AuNiO$_2$ (No. 194), lattice parameters set to AuRhO$_2$ values
functional: PBEsol
net magnetic moment: 0.2 μB/atom